{"compound": "amorphous In-Ga-Zn oxide (In:Ga:Zn = 1:3:6)", "system": "O atom (neighbours Zn at 1.93 Å (which has 3 O), Zn at 1.97 Å (4 O), Zn at 2.02 Å (4 O), Zn at 2.16 Å (4 O); 5.0 Å from the defect) at an O vacancy holding one H (charge 0; as H on metal; the missing O was bonded to 1 Ga and 3 Zn; nearest metals Ga at 1.8 Å, Zn at 2.0 Å, Zn at 2.0 Å, Zn at 2.6 Å and In at 3.3 Å)", "method": "HSE06 on r2SCAN geometries", "remark": "not checked against measurements; a learned potential made the glass; this form is never the stable one in HSE06", "isotropic ¹⁷O hyperfine coupling [MHz]": -60.0, "principal ¹⁷O hyperfine value (smallest in size) [MHz]": -48.6, "principal ¹⁷O hyperfine value (middle in size) [MHz]": -48.7, "principal ¹⁷O hyperfine value (largest in size) [MHz]": -82.8}
{"compound": "amorphous InGaZnO4", "system": "O atom (neighbours Ga at 1.88 Å (which has 4 O), Zn at 2.03 Å (4 O), In at 2.24 Å (5 O), In at 2.30 Å (5 O); 3.74 Å from the defect) at an O vacancy holding two H (charge +1; as H2; the missing O was bonded to 2 In and 1 Ga; nearest metals In at 2.1 Å, Ga at 2.3 Å, In at 3.0 Å, Ga at 3.7 Å and Ga at 3.8 Å)", "method": "HSE06 on r2SCAN geometries", "remark": "not checked against measurements; a learned potential made the glass; it may ionize in a larger cell; this form is never the stable one in HSE06", "isotropic ¹⁷O hyperfine coupling [MHz]": -76.2, "principal ¹⁷O hyperfine value (smallest in size) [MHz]": -69.6, "principal ¹⁷O hyperfine value (middle in size) [MHz]": -69.6, "principal ¹⁷O hyperfine value (largest in size) [MHz]": -89.3}
{"compound": "amorphous oxide with a metal composition of In:Ga:Zn = 4:1:1", "system": "O atom (neighbours In at 2.12 Å (which has 5 O), In at 2.17 Å (6 O), In at 2.23 Å (5 O), In at 2.24 Å (6 O); 2.74 Å from the defect) at an O vacancy (charge +1; the missing O was bonded to 4 In; nearest metals In at 2.2 Å, In at 2.2 Å, In at 2.3 Å, In at 2.7 Å and In at 3.8 Å)", "method": "HSE06 on r2SCAN geometries", "remark": "not checked against measurements; a learned potential made the glass; it may ionize in a larger cell; this form is never the stable one in HSE06", "isotropic ¹⁷O hyperfine coupling [MHz]": -97.0, "principal ¹⁷O hyperfine value (smallest in size) [MHz]": -86.0, "principal ¹⁷O hyperfine value (middle in size) [MHz]": -87.0, "principal ¹⁷O hyperfine value (largest in size) [MHz]": -118}
{"compound": "amorphous In-Ga-O with In:Ga = 1:2", "system": "O atom (neighbours Ga at 1.96 Å (which has 4 O), Ga at 2.01 Å (5 O), In at 2.14 Å (6 O), In at 2.48 Å (6 O); 2.43 Å from the defect) at an O vacancy (charge +1; the missing O was bonded to 3 Ga; nearest metals Ga at 1.6 Å, Ga at 1.9 Å, Ga at 2.2 Å, In at 3.2 Å and Ga at 3.7 Å)", "method": "HSE06 on r2SCAN geometries", "remark": "not checked against measurements; a learned potential made the glass; this form is never the stable one in HSE06", "isotropic ¹⁷O hyperfine coupling [MHz]": -57.7, "principal ¹⁷O hyperfine value (smallest in size) [MHz]": -50.2, "principal ¹⁷O hyperfine value (middle in size) [MHz]": -50.5, "principal ¹⁷O hyperfine value (largest in size) [MHz]": -72.5}
{"compound": "amorphous Ga-Zn-O with Ga:Zn = 5:1", "system": "O atom (neighbours Ga at 1.79 Å (which has 3 O), Ga at 1.82 Å (4 O), Zn at 2.08 Å (5 O); 3.11 Å from the defect) at an O vacancy holding one H (charge 0; as H on metal; the missing O was bonded to 2 Ga and 1 Zn; nearest metals Ga at 1.8 Å, Ga at 2.0 Å, Zn at 2.4 Å, Ga at 3.1 Å and Ga at 3.1 Å)", "method": "HSE06 on r2SCAN geometries", "remark": "not checked against measurements; a learned potential made the glass; this form is never the stable one in HSE06", "isotropic ¹⁷O hyperfine coupling [MHz]": -8.7, "principal ¹⁷O hyperfine value (smallest in size) [MHz]": 3.3, "principal ¹⁷O hyperfine value (middle in size) [MHz]": 3.8, "principal ¹⁷O hyperfine value (largest in size) [MHz]": -33.0}
{"compound": "amorphous oxide with a metal composition of In:Ga:Zn = 2:1:3", "system": "O atom (neighbours Ga at 1.90 Å (which has 4 O), Zn at 2.00 Å (4 O), Zn at 2.10 Å (4 O), In at 2.20 Å (3 O); 3.19 Å from the defect) at an O vacancy (charge +1; the missing O was bonded to 2 In and 2 Zn; nearest metals In at 1.9 Å, Zn at 2.1 Å, In at 2.4 Å, Zn at 2.5 Å and Zn at 3.5 Å)", "method": "LAK on r2SCAN geometries", "remark": "not checked against measurements; a learned potential made the glass; this form is never the stable one in HSE06", "isotropic ¹⁷O hyperfine coupling [MHz]": -43.8, "principal ¹⁷O hyperfine value (smallest in size) [MHz]": -34.4, "principal ¹⁷O hyperfine value (middle in size) [MHz]": -34.8, "principal ¹⁷O hyperfine value (largest in size) [MHz]": -62.2}
{"compound": "amorphous oxide with a metal composition of In:Ga:Zn = 1:3:2", "system": "O atom (neighbours Ga at 1.84 Å (which has 3 O), Ga at 1.92 Å (5 O), Zn at 2.12 Å (4 O), In at 2.58 Å (6 O); 3.24 Å from the defect) at an O vacancy (charge +1; the missing O was bonded to 2 Ga and 1 Zn; nearest metals Ga at 1.9 Å, Ga at 1.9 Å, Zn at 2.8 Å, Ga at 3.2 Å and Ga at 3.3 Å)", "method": "LAK on r2SCAN geometries", "remark": "not checked against measurements; a learned potential made the glass; this form is never the stable one in HSE06", "isotropic ¹⁷O hyperfine coupling [MHz]": -27.7, "principal ¹⁷O hyperfine value (smallest in size) [MHz]": -12.3, "principal ¹⁷O hyperfine value (middle in size) [MHz]": -12.6, "principal ¹⁷O hyperfine value (largest in size) [MHz]": -58.3}
{"compound": "amorphous oxide with a metal composition of In:Ga:Zn = 3:1:2", "system": "O atom (neighbours Zn at 2.06 Å (which has 4 O), In at 2.09 Å (6 O), In at 2.22 Å (5 O), In at 2.29 Å (7 O); 3.32 Å from the defect) at an O vacancy (charge +1; the missing O was bonded to 1 In and 2 Zn; nearest metals In at 2.0 Å, Zn at 2.1 Å, Zn at 2.2 Å, In at 3.3 Å and Ga at 3.5 Å)", "method": "LAK on r2SCAN geometries", "remark": "not checked against measurements; a learned potential made the glass; this form is never the stable one in HSE06", "isotropic ¹⁷O hyperfine coupling [MHz]": -29.1, "principal ¹⁷O hyperfine value (smallest in size) [MHz]": -21.3, "principal ¹⁷O hyperfine value (middle in size) [MHz]": -21.4, "principal ¹⁷O hyperfine value (largest in size) [MHz]": -44.6}
{"compound": "amorphous In-Zn oxide (In:Zn = 1:5)", "system": "O atom (neighbours Zn at 1.82 Å (which has 3 O), Zn at 1.96 Å (4 O), Zn at 1.99 Å (5 O); 2.85 Å from the defect) with the most spin in its sphere at an O vacancy (charge +1; the missing O was bonded to 1 In and 4 Zn; nearest metals Zn at 2.0 Å, Zn at 2.0 Å, Zn at 2.0 Å, In at 2.5 Å and Zn at 2.7 Å)", "method": "LAK on r2SCAN geometries", "remark": "not checked against measurements; a learned potential made the glass; it may ionize in a larger cell; this form is never the stable one in HSE06", "isotropic ¹⁷O hyperfine coupling [MHz]": -48.1, "principal ¹⁷O hyperfine value (smallest in size) [MHz]": -32.3, "principal ¹⁷O hyperfine value (middle in size) [MHz]": -32.5, "principal ¹⁷O hyperfine value (largest in size) [MHz]": -79.7}
{"compound": "amorphous In-Ga-O with In:Ga = 2:1", "system": "O atom (neighbours In at 2.06 Å (which has 5 O), In at 2.20 Å (6 O), In at 2.27 Å (6 O); 3.36 Å from the defect) at an O vacancy (charge +1; the missing O was bonded to 4 In; nearest metals In at 2.1 Å, In at 2.1 Å, In at 2.4 Å, In at 2.4 Å and Ga at 3.8 Å)", "method": "r2SCAN", "remark": "not checked against measurements; a learned potential made the glass; it may ionize in a larger cell", "isotropic ¹⁷O hyperfine coupling [MHz]": -36.3, "principal ¹⁷O hyperfine value (smallest in size) [MHz]": -26.1, "principal ¹⁷O hyperfine value (middle in size) [MHz]": -26.4, "principal ¹⁷O hyperfine value (largest in size) [MHz]": -56.4}
{"compound": "amorphous oxide with a metal composition of In:Ga:Zn = 5:1:3", "system": "O atom (neighbours Ga at 1.80 Å (which has 4 O), In at 2.16 Å (5 O), In at 2.18 Å (6 O); 3.27 Å from the defect) at an O vacancy (charge +1; the missing O was bonded to 3 In and 1 Zn; nearest metals Zn at 1.9 Å, In at 2.1 Å, In at 2.2 Å, In at 2.8 Å and Zn at 3.0 Å)", "method": "r2SCAN", "remark": "not checked against measurements; a learned potential made the glass; it may ionize in a larger cell; this form is never the stable one in HSE06", "isotropic ¹⁷O hyperfine coupling [MHz]": -60.8, "principal ¹⁷O hyperfine value (smallest in size) [MHz]": -53.9, "principal ¹⁷O hyperfine value (middle in size) [MHz]": -54.0, "principal ¹⁷O hyperfine value (largest in size) [MHz]": -74.6}
{"compound": "amorphous In-Zn-O with In:Zn = 1:1", "system": "O atom (neighbours Zn at 1.97 Å (which has 3 O), Zn at 1.99 Å (4 O), Zn at 2.00 Å (4 O), In at 2.34 Å (5 O); 2.97 Å from the defect) at an O vacancy (charge +1; the missing O was bonded to 1 In and 2 Zn; nearest metals Zn at 1.7 Å, Zn at 1.9 Å, In at 2.1 Å, Zn at 3.4 Å and Zn at 3.5 Å)", "method": "LAK on r2SCAN geometries", "remark": "not checked against measurements; a learned potential made the glass; this form is never the stable one in HSE06", "isotropic ¹⁷O hyperfine coupling [MHz]": -16.2, "principal ¹⁷O hyperfine value (smallest in size) [MHz]": -7.9, "principal ¹⁷O hyperfine value (middle in size) [MHz]": -8.1, "principal ¹⁷O hyperfine value (largest in size) [MHz]": -32.6}
{"compound": "amorphous In-Ga-O with In:Ga = 1:5", "system": "O atom (neighbours Ga at 1.87 Å (which has 3 O), Ga at 1.88 Å (5 O), Ga at 1.94 Å (5 O); 3.18 Å from the defect) at an O vacancy (charge +1; the missing O was bonded to 1 In and 3 Ga; nearest metals Ga at 1.9 Å, Ga at 2.2 Å, Ga at 2.3 Å, In at 2.5 Å and Ga at 3.4 Å)", "method": "HSE06 on r2SCAN geometries", "remark": "not checked against measurements; a learned potential made the glass; this form is never the stable one in HSE06", "isotropic ¹⁷O hyperfine coupling [MHz]": -81.4, "principal ¹⁷O hyperfine value (smallest in size) [MHz]": -73.2, "principal ¹⁷O hyperfine value (middle in size) [MHz]": -73.6, "principal ¹⁷O hyperfine value (largest in size) [MHz]": -97.4}
{"compound": "amorphous In-Ga oxide (In:Ga = 1:1)", "system": "O atom (neighbours Ga at 1.87 Å (which has 3 O), In at 2.26 Å (6 O), In at 2.27 Å (6 O), In at 2.39 Å (6 O); 2.6 Å from the defect) at an O vacancy (charge +1; the missing O was bonded to 1 In and 2 Ga; nearest metals Ga at 1.9 Å, Ga at 2.0 Å, In at 2.5 Å, In at 2.9 Å and Ga at 3.2 Å)", "method": "HSE06 on r2SCAN geometries", "remark": "not checked against measurements; a learned potential made the glass; it may ionize in a larger cell; this form is never the stable one in HSE06", "isotropic ¹⁷O hyperfine coupling [MHz]": -85.0, "principal ¹⁷O hyperfine value (smallest in size) [MHz]": -74.0, "principal ¹⁷O hyperfine value (middle in size) [MHz]": -74.0, "principal ¹⁷O hyperfine value (largest in size) [MHz]": -107}
{"compound": "amorphous oxide with a metal composition of In:Ga:Zn = 2:1:2", "system": "O atom (neighbours Zn at 2.02 Å (which has 3 O), Zn at 2.09 Å (4 O), In at 2.15 Å (5 O), In at 2.18 Å (6 O); 2.74 Å from the defect) at an O vacancy (charge +1; the missing O was bonded to 1 In and 3 Zn; nearest metals Zn at 1.6 Å, Zn at 1.9 Å, In at 2.5 Å, Zn at 3.2 Å and Zn at 3.5 Å)", "method": "r2SCAN", "remark": "not checked against measurements; a learned potential made the glass; this form is never the stable one in HSE06", "isotropic ¹⁷O hyperfine coupling [MHz]": -35.1, "principal ¹⁷O hyperfine value (smallest in size) [MHz]": -30.0, "principal ¹⁷O hyperfine value (middle in size) [MHz]": -30.1, "principal ¹⁷O hyperfine value (largest in size) [MHz]": -45.0}
{"compound": "amorphous oxide with a metal composition of In:Ga:Zn = 2:2:1", "system": "O atom (neighbours Ga at 1.90 Å (which has 4 O), In at 2.13 Å (4 O), Ga at 2.19 Å (5 O), In at 2.37 Å (6 O); 2.39 Å from the defect) at interstitial H (charge 0; as H on metal; nearest metals In at 2.3 Å, Ga at 2.3 Å, In at 2.4 Å, Ga at 2.4 Å and Ga at 2.9 Å)", "method": "r2SCAN", "remark": "a learned potential made the glass; this form is never the stable one in HSE06", "isotropic ¹⁷O hyperfine coupling [MHz]": -20.9, "principal ¹⁷O hyperfine value (smallest in size) [MHz]": -6.5, "principal ¹⁷O hyperfine value (middle in size) [MHz]": -7.0, "principal ¹⁷O hyperfine value (largest in size) [MHz]": -49.2}
{"compound": "amorphous Ga-Zn oxide (Ga:Zn = 2:1)", "system": "O atom (neighbours Ga at 1.84 Å (which has 3 O), Ga at 1.86 Å (4 O), Zn at 1.97 Å (4 O); 2.79 Å from the defect) at an O vacancy (charge +1; the missing O was bonded to 2 Ga and 1 Zn; nearest metals Ga at 1.6 Å, Zn at 2.0 Å, Ga at 2.5 Å, Zn at 2.9 Å and Ga at 3.1 Å)", "method": "HSE06 on r2SCAN geometries", "remark": "not checked against measurements; a learned potential made the glass; this form is never the stable one in HSE06", "isotropic ¹⁷O hyperfine coupling [MHz]": -60.1, "principal ¹⁷O hyperfine value (smallest in size) [MHz]": -50.7, "principal ¹⁷O hyperfine value (middle in size) [MHz]": -51.5, "principal ¹⁷O hyperfine value (largest in size) [MHz]": -78.2}
{"compound": "amorphous Ga-Zn oxide (Ga:Zn = 1:5)", "system": "O atom (neighbours Zn at 1.89 Å (which has 3 O), Zn at 1.99 Å (3 O), Zn at 1.99 Å (4 O), Zn at 2.05 Å (4 O); 2.97 Å from the defect) at an O vacancy (charge +1; the missing O was bonded to 5 Zn; nearest metals Zn at 2.2 Å, Zn at 2.2 Å, Zn at 2.3 Å, Zn at 2.4 Å and Zn at 2.7 Å)", "method": "r2SCAN", "remark": "not checked against measurements; a learned potential made the glass; it may ionize in a larger cell; this form is never the stable one in HSE06", "isotropic ¹⁷O hyperfine coupling [MHz]": -76.0, "principal ¹⁷O hyperfine value (smallest in size) [MHz]": -67.0, "principal ¹⁷O hyperfine value (middle in size) [MHz]": -67.0, "principal ¹⁷O hyperfine value (largest in size) [MHz]": -95.0}
{"compound": "amorphous oxide with a metal composition of In:Ga:Zn = 10:1:1", "system": "O atom (neighbours Ga at 1.84 Å (which has 3 O), In at 2.09 Å (5 O), In at 2.27 Å (6 O); 2.98 Å from the defect) at an O vacancy (charge +1; the missing O was bonded to 2 Ga and 1 Zn; nearest metals Ga at 1.8 Å, Ga at 1.9 Å, Zn at 2.1 Å, Ga at 3.2 Å and In at 3.5 Å)", "method": "LAK on r2SCAN geometries", "remark": "not checked against measurements; a learned potential made the glass; it may ionize in a larger cell; this form is never the stable one in HSE06", "isotropic ¹⁷O hyperfine coupling [MHz]": -47.4, "principal ¹⁷O hyperfine value (smallest in size) [MHz]": -35.3, "principal ¹⁷O hyperfine value (middle in size) [MHz]": -35.8, "principal ¹⁷O hyperfine value (largest in size) [MHz]": -71.1}
{"compound": "amorphous In-Zn oxide (In:Zn = 1:2)", "system": "O atom (neighbours Zn at 1.94 Å (which has 4 O), Zn at 1.94 Å (3 O), In at 2.28 Å (5 O), In at 2.35 Å (6 O); 2.55 Å from the defect) at an O vacancy (charge +1; the missing O was bonded to 4 Zn; nearest metals Zn at 1.9 Å, Zn at 1.9 Å, Zn at 2.0 Å, Zn at 2.4 Å and Zn at 3.4 Å)", "method": "LAK on r2SCAN geometries", "remark": "not checked against measurements; a learned potential made the glass; it may ionize in a larger cell; this form is never the stable one in HSE06", "isotropic ¹⁷O hyperfine coupling [MHz]": -48.6, "principal ¹⁷O hyperfine value (smallest in size) [MHz]": -39.5, "principal ¹⁷O hyperfine value (middle in size) [MHz]": -39.8, "principal ¹⁷O hyperfine value (largest in size) [MHz]": -66.5}
{"compound": "amorphous oxide with a metal composition of In:Ga:Zn = 1:4:1", "system": "O atom (neighbours Ga at 1.84 Å (which has 4 O), Ga at 1.86 Å (4 O), Zn at 2.08 Å (5 O); 2.91 Å from the defect) at an O vacancy (charge +1; the missing O was bonded to 3 Ga and 1 Zn; nearest metals Ga at 1.7 Å, Ga at 2.0 Å, Ga at 2.4 Å, Zn at 2.6 Å and Ga at 3.6 Å)", "method": "HSE06 on r2SCAN geometries", "remark": "not checked against measurements; a learned potential made the glass; this form is never the stable one in HSE06", "isotropic ¹⁷O hyperfine coupling [MHz]": -26.7, "principal ¹⁷O hyperfine value (smallest in size) [MHz]": -16.6, "principal ¹⁷O hyperfine value (middle in size) [MHz]": -16.6, "principal ¹⁷O hyperfine value (largest in size) [MHz]": -46.8}
{"compound": "amorphous Ga-Zn-O with Ga:Zn = 1:1", "system": "O atom (neighbours Ga at 1.82 Å (which has 3 O), Ga at 1.88 Å (4 O), Zn at 2.03 Å (3 O); 2.59 Å from the defect) at an O vacancy (charge +1; the missing O was bonded to 2 Ga and 2 Zn; nearest metals Ga at 1.9 Å, Zn at 1.9 Å, Zn at 2.5 Å, Zn at 3.0 Å and Ga at 3.1 Å)", "method": "HSE06 on r2SCAN geometries", "remark": "not checked against measurements; a learned potential made the glass; this form is never the stable one in HSE06", "isotropic ¹⁷O hyperfine coupling [MHz]": -92.0, "principal ¹⁷O hyperfine value (smallest in size) [MHz]": -76.0, "principal ¹⁷O hyperfine value (middle in size) [MHz]": -77.0, "principal ¹⁷O hyperfine value (largest in size) [MHz]": -123}
{"compound": "amorphous oxide with a metal composition of In:Ga:Zn = 5:1:6", "system": "O atom (neighbours In at 2.09 Å (which has 6 O), In at 2.14 Å (4 O), In at 2.19 Å (6 O), In at 2.38 Å (6 O); 3.1 Å from the defect) at an O vacancy (charge +1; the missing O was bonded to 4 In; nearest metals In at 1.7 Å, In at 2.2 Å, In at 2.3 Å, In at 2.4 Å and Zn at 3.7 Å)", "method": "r2SCAN", "remark": "not checked against measurements; a learned potential made the glass; it may ionize in a larger cell; this form is never the stable one in HSE06", "isotropic ¹⁷O hyperfine coupling [MHz]": -46.3, "principal ¹⁷O hyperfine value (smallest in size) [MHz]": -40.0, "principal ¹⁷O hyperfine value (middle in size) [MHz]": -40.5, "principal ¹⁷O hyperfine value (largest in size) [MHz]": -58.4}
{"compound": "amorphous oxide with a metal composition of In:Ga:Zn = 1:1:2", "system": "O atom (neighbours Ga at 1.87 Å (which has 4 O), Zn at 1.94 Å (4 O), In at 2.07 Å (3 O); 3.43 Å from the defect) at an O vacancy (charge +1; the missing O was bonded to 1 In, 1 Ga and 2 Zn; nearest metals In at 1.6 Å, Zn at 2.3 Å, Zn at 2.5 Å, Ga at 2.7 Å and Zn at 3.5 Å)", "method": "HSE06 on r2SCAN geometries", "remark": "not checked against measurements; a learned potential made the glass; this form is never the stable one in HSE06", "isotropic ¹⁷O hyperfine coupling [MHz]": -27.9, "principal ¹⁷O hyperfine value (smallest in size) [MHz]": -15.1, "principal ¹⁷O hyperfine value (middle in size) [MHz]": -15.4, "principal ¹⁷O hyperfine value (largest in size) [MHz]": -53.2}
{"compound": "amorphous In-Zn-O with In:Zn = 1:3", "system": "O atom (neighbours Zn at 2.10 Å (which has 5 O), In at 2.14 Å (5 O), In at 2.17 Å (5 O), In at 2.19 Å (5 O); 3.12 Å from the defect) at an O vacancy (charge +1; the missing O was bonded to 2 In and 2 Zn; nearest metals In at 2.0 Å, Zn at 2.4 Å, In at 2.5 Å, Zn at 2.7 Å and Zn at 2.8 Å)", "method": "r2SCAN", "remark": "not checked against measurements; a learned potential made the glass; it may ionize in a larger cell; this form is never the stable one in HSE06", "isotropic ¹⁷O hyperfine coupling [MHz]": -38.5, "principal ¹⁷O hyperfine value (smallest in size) [MHz]": -29.6, "principal ¹⁷O hyperfine value (middle in size) [MHz]": -29.7, "principal ¹⁷O hyperfine value (largest in size) [MHz]": -56.0}
{"compound": "amorphous oxide with a metal composition of In:Ga:Zn = 2:1:1", "system": "O atom (neighbours In at 2.04 Å (which has 4 O), In at 2.15 Å (6 O), In at 2.20 Å (5 O), In at 2.24 Å (6 O); 2.71 Å from the defect) at an O vacancy (charge +1; the missing O was bonded to 3 In and 1 Ga; nearest metals In at 1.9 Å, Ga at 2.2 Å, In at 2.7 Å, In at 3.4 Å and In at 3.6 Å)", "method": "HSE06 on r2SCAN geometries", "remark": "not checked against measurements; a learned potential made the glass; this form is never the stable one in HSE06", "isotropic ¹⁷O hyperfine coupling [MHz]": -63.7, "principal ¹⁷O hyperfine value (smallest in size) [MHz]": -53.6, "principal ¹⁷O hyperfine value (middle in size) [MHz]": -54.0, "principal ¹⁷O hyperfine value (largest in size) [MHz]": -83.5}
{"compound": "amorphous oxide with a metal composition of In:Ga:Zn = 1:2:1", "system": "O atom (neighbours Ga at 1.84 Å (which has 3 O), Zn at 2.11 Å (5 O), In at 2.17 Å (5 O), In at 2.35 Å (5 O); 2.35 Å from the defect) at an O vacancy (charge +1; the missing O was bonded to 1 In, 2 Ga and 1 Zn; nearest metals Ga at 1.9 Å, Zn at 2.0 Å, In at 2.3 Å, Ga at 2.5 Å and Ga at 3.1 Å)", "method": "r2SCAN", "remark": "not checked against measurements; a learned potential made the glass; this form is never the stable one in HSE06", "isotropic ¹⁷O hyperfine coupling [MHz]": -67.4, "principal ¹⁷O hyperfine value (smallest in size) [MHz]": -52.6, "principal ¹⁷O hyperfine value (middle in size) [MHz]": -53.0, "principal ¹⁷O hyperfine value (largest in size) [MHz]": -96.6}
{"compound": "amorphous oxide with a metal composition of In:Ga:Zn = 3:1:1", "system": "O atom (neighbours In at 2.12 Å (which has 5 O), In at 2.21 Å (4 O), In at 2.23 Å (6 O), In at 2.24 Å (6 O); 2.43 Å from the defect) at an O vacancy holding one H (charge 0; as H on metal; the missing O was bonded to 2 In, 1 Ga and 1 Zn; nearest metals In at 2.0 Å, In at 2.1 Å, In at 2.5 Å, Zn at 2.6 Å and Ga at 3.2 Å)", "method": "LAK on r2SCAN geometries", "remark": "not checked against measurements; a learned potential made the glass; this form is never the stable one in HSE06", "isotropic ¹⁷O hyperfine coupling [MHz]": -62.3, "principal ¹⁷O hyperfine value (smallest in size) [MHz]": -49.4, "principal ¹⁷O hyperfine value (middle in size) [MHz]": -49.6, "principal ¹⁷O hyperfine value (largest in size) [MHz]": -87.9}
{"compound": "amorphous oxide with a metal composition of In:Ga:Zn = 1:1:4", "system": "O atom (neighbours Ga at 1.85 Å (which has 3 O), Zn at 1.92 Å (4 O), In at 2.14 Å (6 O); 3.21 Å from the defect) at an O vacancy (charge +1; the missing O was bonded to 1 Ga and 2 Zn; nearest metals Zn at 1.8 Å, Ga at 1.9 Å, Zn at 2.3 Å, Zn at 3.5 Å and Zn at 3.6 Å)", "method": "r2SCAN", "remark": "not checked against measurements; a learned potential made the glass; this form is never the stable one in HSE06", "isotropic ¹⁷O hyperfine coupling [MHz]": -23.6, "principal ¹⁷O hyperfine value (smallest in size) [MHz]": -13.0, "principal ¹⁷O hyperfine value (middle in size) [MHz]": -13.1, "principal ¹⁷O hyperfine value (largest in size) [MHz]": -44.8}
{"compound": "amorphous In-Ga-Zn oxide (In:Ga:Zn = 2:3:1)", "system": "O atom (neighbours Ga at 1.88 Å (which has 4 O), Ga at 2.09 Å (3 O), Zn at 2.12 Å (5 O), In at 2.16 Å (4 O); 2.49 Å from the defect) at an O vacancy (charge +1; the missing O was bonded to 1 In and 2 Ga; nearest metals Ga at 1.7 Å, In at 2.1 Å, Ga at 2.3 Å, Ga at 3.2 Å and Ga at 3.7 Å)", "method": "r2SCAN", "remark": "not checked against measurements; a learned potential made the glass; this form is never the stable one in HSE06", "isotropic ¹⁷O hyperfine coupling [MHz]": -62.8, "principal ¹⁷O hyperfine value (smallest in size) [MHz]": -54.9, "principal ¹⁷O hyperfine value (middle in size) [MHz]": -55.0, "principal ¹⁷O hyperfine value (largest in size) [MHz]": -78.4}
{"compound": "Ga2O3 in the amorphous state", "system": "O atom (neighbours Ga at 1.82 Å (which has 3 O), Ga at 1.85 Å (5 O), Ga at 2.06 Å (5 O); 3.77 Å from the defect) at interstitial H (charge 0; as a hydroxyl; nearest metals Ga at 2.4 Å, Ga at 2.6 Å, Ga at 2.6 Å, Ga at 3.2 Å and Ga at 3.2 Å)", "method": "HSE06 on r2SCAN geometries", "remark": "not checked against measurements; a learned potential made the glass; this form is never the stable one in HSE06", "isotropic ¹⁷O hyperfine coupling [MHz]": -68.8, "principal ¹⁷O hyperfine value (smallest in size) [MHz]": -58.6, "principal ¹⁷O hyperfine value (middle in size) [MHz]": -59.0, "principal ¹⁷O hyperfine value (largest in size) [MHz]": -88.9}
{"compound": "amorphous Ga-Zn-O with Ga:Zn = 1:2", "system": "O atom (neighbours Zn at 1.89 Å (which has 3 O), Zn at 2.01 Å (4 O), Zn at 2.07 Å (4 O), Ga at 2.08 Å (4 O); 2.62 Å from the defect) at an O vacancy (charge +1; the missing O was bonded to 1 Ga and 3 Zn; nearest metals Ga at 1.9 Å, Zn at 2.2 Å, Zn at 2.3 Å, Zn at 2.5 Å and Zn at 3.5 Å)", "method": "LAK on r2SCAN geometries", "remark": "not checked against measurements; a learned potential made the glass; it may ionize in a larger cell; this form is never the stable one in HSE06", "isotropic ¹⁷O hyperfine coupling [MHz]": -115, "principal ¹⁷O hyperfine value (smallest in size) [MHz]": -106, "principal ¹⁷O hyperfine value (middle in size) [MHz]": -106, "principal ¹⁷O hyperfine value (largest in size) [MHz]": -131}